Computed values

With HSE06, we obtain for double perovskite La₂MgSnO₆ a calculated band gap Eg of 5.8 eV.
Calculations on Ba₂WN₃ [P-1] with r2SCAN yield a calculated band gap Eg of 0.8 eV.